Computed values

| compound | symmetry | system | functional | surface energy [J/m2] | expt. |
|---|---|---|---|---|---|
| θ-Al₂O₃(100) surface | C2/m | 11.6 Å thick | PET-OMAD-S (machine-learned potential) | 0.73 | Al2O3 (phase not stated): mean surface energy 0.905 J/m² (polycrystal) |